Calculated properties

Within DFT (r2SCAN), Ni7GaAs2 [I4/mmm] is found to have a cell volume per atom of 12.3 A^3/atom.